1. TaN(100) (cubic, clean, distorted), surface Ta atom (bonded to 5 N, and to O of the adsorbate; 0.7 Å below the adsorbate-free surface's top heavy atom; one of 2 alike) beside intact adsorbed acetylacetone (enol), coverage 0.65 per nm²: RPBE ΔSCF on r2SCAN+rVV10 geometries (remark: its lab check passed, but had no case like this; the thin slab distorts; the surface is metastable, as it has a lower form; the slab is probably too thin, so it may be 0.4 eV off; at best metastable, as a reacted form is lower) XPS chemical shift of Ta 4f7/2 from the substrate component 0.05 eV
2. gas-phase reaction CdEt → Cd + Et: a collision-limit estimate on ωB97M-V//PBE0-D3(BJ) (remark: not checked against measurements; at the collision or kT/h limit) upper bound on log10(k∞/s⁻¹) at 300 °C 13.1
3. TiAlN2 in I41/amd, Li on Ti's site, an ordered alloy: PBEsol on r2SCAN geometries (remark: not checked against measurements) E_sol(Li), μ_Li = E_bulk(Li), μ_Ti = E_bulk(Ti) 1.24 eV
4. beta-Si3N4 in #176, Hf replacing Si (Hf_Si), neutral, 1e20 defects/cm³: HSE06 (partly with r2SCAN force constants) + T-matrix and Boltzmann transport (remark: the same calculation in r2SCAN missed its lab check; this method makes the pure crystal's conductivity far too high) average phonon-defect scattering rate at 2 THz due to force-constant changes only 1.2 ns⁻¹, average phonon-defect scattering rate at 3 THz due to force-constant changes only 16 ns⁻¹, average phonon-defect scattering rate at 4 THz due to force-constant changes only 30 ns⁻¹, average phonon-defect scattering rate at 6 THz due to force-constant changes only 170 ns⁻¹, average phonon-defect scattering rate at 8 THz due to force-constant changes only 140 ns⁻¹, average phonon-defect scattering rate at 12 THz due to force-constant changes only 97 ns⁻¹
5. T-phase (P4mm) KNbO3 (001) layer between two grounded Ag (001) contacts, 17 cation planes thick, ending in KO, fcc Ag strained to fit the film, abrupt single-domain model, planes counted from the interface that the polarization points away from: r2SCAN+rVV10 (remark: not checked against measurements) out-of-plane polar offset Δz(cation–anion) at cation plane 13 0.04 Å, out-of-plane polar offset Δz(cation–anion) at cation plane 14 0.09 Å, out-of-plane polar offset Δz(cation–anion) at cation plane 15 0.03 Å, out-of-plane polar offset Δz(cation–anion) at cation plane 16 0.10 Å, out-of-plane polar offset Δz(cation–anion) at cation plane 17 -0.12 Å
6. amorphous SiO2 with 4.1 OH per nm², band of the Si-O stretch of OH bonded to Si (mixed with the motion of the slab's own bonds; the lower in wavenumber of 2 such; 2 modes per cell) at the reacting site before the step O-H* + O-HfCl3* → (O)2HfCl2* + HCl (earlier: HfCl4 binds at O-H and loses Cl as HCl), 1.5 nm² cell: PBEsol (remark: not checked against measurements; one small patch, and a learned potential made the glass; rough, from few k-points) in-plane IR intensity per cell (x + y) 170 km/mol
7. low-density non-crystalline InGaZnO4 (mass density 5.24 g/cm³), H atom (of a hydroxyl; nearest O at 0.975 and 2.36 Å; its O has Zn at 2.20 Å (which has 4 O), In at 2.21 Å (5 O), In at 2.26 Å (5 O)) at interstitial H (charge +1; as a hydroxyl; nearest metals Zn at 2.6 Å, In at 2.6 Å, In at 2.7 Å, Zn at 2.9 Å and Zn at 3.1 Å): LAK on r2SCAN geometries (remark: such values missed their lab check, which had only other elements; a learned potential made the glass) C_Q(²H) 0.274 MHz, quadrupolar asymmetry parameter ηQ 0.04
8. gas-phase dissociative electron attachment e⁻ + ZrCp(OH) → ZrCp⁻ + OH: CCSD(T)//ωB97X-D3(BJ) (remark: not checked against measurements) thermochemical onset at 0 K 4.92 eV
9. aqueous-phase oxidation of Ga(OH)2(H2O)-AsH2 (a model cluster for GaAs) with Cl2 at the Ga-As bond, 3 further explicit waters, etchant at 1 mol/L: r2SCAN-D4/SMD//B3LYP-D4 (remark: this method missed its lab check; includes the metal's uptake of water; the metal may hold too few waters) G(reactant complex) − G(separated reactants) at 25 °C -6.8 kJ mol⁻¹, Gibbs free energy of the product complex relative to the separated reactants at 25 °C -288.3 kJ mol⁻¹
10. one added water molecule (whole or as two hydroxyls) in amorphous In-Zn oxide (In:Zn = 1:1), at a site beside a void where it rests at charge 0 as two hydroxyls, with O bonded to Zn at 1.99 Å, Zn at 2.10 Å, In at 2.30 Å, and O bonded to In at 2.15 Å, In at 2.23 Å: r2SCAN (remark: a learned potential made the glass; not checked against measurements, and a related check on crystals missed; one site in one model) energy of two hydroxyls relative to the intact molecule -0.49 eV
11. wurtzite Al0.75Sc0.25N co-doped with Ca (4.17% of cation sites) and Si (4.17% of cation sites), stress-free, one quasi-random Al32Sc12Si2Ca2N48 cell: HSE06 (remark: the same calculation in r2SCAN+rVV10 missed its lab check) electronic dielectric constant in the basal plane 4.64, high-frequency relative permittivity ε∞ along c 4.83
12. C in Fd-3m, H on C's site, neutral, 1 unpaired electron, H relaxed off the site: PBEsol (remark: its small supercell probably lowers the symmetry; from a small supercell, whose images affect the defect strongly) minimum principal value of the onsite force-constant tensor Φii of the hydrogen atom 5.1 eV/Å², on-site force constant of H along the intermediate principal axis 6.2 eV/Å², H self-force constant along the stiffest principal axis 33.2 eV/Å²
13. 3C-SiC, P interstitial (P_i), charge +5, no free-carrier scattering, 1e20 defects/cm³, 300 K, relaxation-time approximation: HSE06 (partly with r2SCAN force constants) + T-matrix and Boltzmann transport (remark: the same calculation in r2SCAN missed its lab check on dopants that give free carriers; the defect's scattering is probably a little low; may not be converged in the phonon mesh) vibrational frequency below which modes carry 50% of the phonon heat flux 3.0 THz, phonon mean-free-path threshold below which 50% of heat conduction occurs 1200 nm
14. Ir in #225, embedded four-layer slab with hexagonal stacking on (111), both faces together: LDA on r2SCAN geometries (remark: not checked against measurements) fault energy per unit area 852 mJ/m²
15. gaseous InH2(SMe), name: dihydrido(methanethiolato)indium: ωB97X-D3(BJ) r(In-H) (center to ligand) 1.707 Å, indium–sulfur distance 2.357 Å, H-In-H bond angle 129 degrees, smallest ∠(H–In–S) 114 degrees, widest angle at indium between In–H and In–S bonds 117 degrees
16. Al2O3 on Al0.25Ga0.75N(0001), O atom (bonded to 4 Al at 1.85 to 1.97 Å; 2.2 Å from the defect's centre; 2.6 Å into the amorphous Al2O3 from the interface at the Ga face (0001) of Al0.25Ga0.75N) at an O vacancy (charge 0; 0.8 Å into the amorphous Al2O3 from the interface at the Ga face (0001) of Al0.25Ga0.75N) in a stack: PBEsol ΔSCF on HSE06 geometries (remark: atoms' shifts narrowly missed their lab check; one small model of the interface; the glass has partly ordered) change in the same atom's O 1s binding energy on introducing the defect 0.28 eV, ΔEB^initial(O 1s) vs. the same atom without the defect 0.60 eV, final-state contribution to the O 1s core-level shift relative to the same atom without the defect -0.32 eV
17. amorphous In-Zn-O with In:Zn = 5:1, O atom (of a hydroxyl; neighbours In at 2.26 Å (which has 6 O), In at 2.32 Å (5 O), In at 2.41 Å (6 O); H at 0.990 Å; 0.99 Å from the defect) at interstitial H (charge +1; as a hydroxyl; nearest metals In at 2.6 Å, In at 2.7 Å, In at 2.9 Å, In at 3.0 Å and In at 3.2 Å): HSE06 on r2SCAN geometries (remark: such values missed their lab check; a learned potential made the glass; the sign means little, as η is near 1) ¹⁷O quadrupole coupling constant (C_Q) -4.69 MHz, quadrupolar asymmetry parameter ηQ 0.97
18. initially bare rutile TiO2(110), after replacing 1.7 O per nm² by 2 Cl each, reaction O(surface) + Cl2(g) → 2 Cl(surface) + 1/2 O2(g), 1.15 nm² cell: RPBE//r2SCAN+rVV10 (remark: not checked against measurements; a rebuilt layer, which a real surface needn't reach; sensitive to the slab's thickness) mean ΔE_rxn from zero up to this coverage 0.06 eV
19. entrance-channel complex of the gas-phase Al(CH3)3 + c-(OSiH2OSiH2OSiH2) → Al(OSiH2OSiH2OSiH2CH3)(CH3)2 reaction, singlet; second reactant: a molecular model of a siloxane ring of three Si; surface modeled: silica: PBE0-D3(BJ)//ωB97X-D3(BJ) (remark: not checked against measurements) relative enthalpy ΔH at 298 K (isolated reactants taken as zero) -58.4 kJ mol⁻¹
20. a-Si4O5N2, one HF molecule, at one cell's bottleneck, in a ring of 8 Si, 1 N and 7 O atoms, centred 2.34 Å from the nearest atom of the undisturbed glass, closest contact H to O 1.80 Å: transition-state theory on r2SCAN+rVV10 (remark: not checked against measurements; a learned potential made the glass; for the intact gas, which may also react with the glass; one of the path's saddles is unconfirmed, so the barrier may be too low; the top is approximate, as no saddle converged; uncertain by an order of magnitude or more; a real film may be far more permeable) decimal logarithm of the permeability P (mol m⁻¹ s⁻¹ Pa⁻¹) of that simulation cell in the dilute-gas limit at 200 °C -14.9, decimal logarithm of the permeability P (mol m⁻¹ s⁻¹ Pa⁻¹) of that simulation cell in the dilute-gas limit at 400 °C -14.8, decimal logarithm of the permeability P (mol m⁻¹ s⁻¹ Pa⁻¹) of that simulation cell in the dilute-gas limit at 900 °C -14.6
21. Cu2O(100) with 5.6 bridging OH/nm² (model of native copper oxide), reaction O-[C3H9Si]* + HfCl4 → O-HfCl3* + [C3H9Si]Cl at a full inhibitor layer of (dimethylamino)trimethylsilane (bound by SiMe3(NMe2) + H* → SiC3H9* + C2H7N; 2.8 per nm²), 1.43 nm² cell, gas at 10 Pa: transition-state theory on r2SCAN+rVV10 (remark: not checked against measurements; other bonds change too; with estimated vibrations) log10 of the net rate per site in s⁻¹ at 150 °C, ignoring competing reactions -22.7, log10 of the net rate per site in s⁻¹ at 250 °C, ignoring competing reactions -18.6, log10 of the net rate per site in s⁻¹ at 350 °C, ignoring competing reactions -15.9
22. amorphous In-Ga-Zn oxide (In:Ga:Zn = 4:1:1), In atom (bonded to 5 O at 2.08 to 2.21 Å), defect-free, quenched sample 2: r2SCAN with semicore states (remark: such values missed their lab check, which had only other elements; a learned potential made the glass; the sign means little, as η is near 1) ¹¹⁵In NQCC (C_Q) 208 MHz
23. freestanding ZrO2 membrane with (001) faces and 6 cation layers, derived from the polar oIII polymorph (Pca2_1), polar axis c, with 3 H2O taken up on each face and 1 × (H⁺ taken off on the positive face and H⁺ added on the negative face) per 27 Å² cell: HSE06 on r2SCAN+rVV10 geometries (remark: not checked against measurements; some molecules are loosely bound and turn easily; sensitive to the arrangement of H; the k-mesh can miss a band edge) bulk-referenced electron affinity (positive polarization face) 1.64 eV, depth of the bulk conduction band minimum below the vacuum level of the negative polar face 0.62 eV
24. Si(001)-2×1 with adsorbed H on all spectator sites, band of the rock of GeH3 bonded to Ge (2 modes per cell) at the reacting site after the step GeH4(g) → GeH3* + H* (at the two atoms of one dimer (bare Ge and bare Ge)), 2.4 nm² cell: r2SCAN+rVV10 (remark: the product may have lower forms) harmonic freq. (intensity-weighted avg.) 456 cm⁻¹, harmonic wavenumber ν̃ of the deuterated analogue (D instead of H) 334 cm⁻¹